Q: What does rev-vdW-DF2 with spin-orbit coupling give for a 4-layer GaSe slab stacked AbbA BaaB AccA CaaC from bottom to top (sites labeled bottom to top, uppercase for anions and lowercase for cations) (remark: not checked against measurements)?
A: The contribution of layer 1 from the bottom to the conduction band minimum is 22 %, the contribution of layer 2 from the bottom to the conduction band minimum is 30 %, the contribution of layer 3 from the bottom to the conduction band minimum is 28 % and the contribution of layer 4 from the bottom to the conduction band minimum is 20 %.